Computed values

Crystal	Case	Theory	Remark	ΔE_sol (host + rutile TiO2 → doped host + monoclinic HfO2) [eV per Ti]
free-standing (111) slab of polar orthorhombic (Pca21) Hf0.5Zr0.5O2 with 6 cation layers	polar axis c, Hf and Zr in alternate planes, with 1 × (OH⁻ added on the positive face and H⁺ added on the negative face), doped with 1 Ti for Hf per 45 Å² cell, dopants in the middle layers	r2SCAN on r2SCAN+rVV10 geometries	not checked against measurements	0.394